First-principles data

Hf₈Pd₃Zn intermetallic in P4/mmm / DFT (r2SCAN) / permittivity at 633 nm (ε1) -0.90 / permittivity at 633 nm (ε2) 26
Ag₃Au₄In₂ intermetallic in C2/m / DFT (r2SCAN) / permittivity at 633 nm (ε1) -17 / permittivity at 633 nm (ε2) 9.9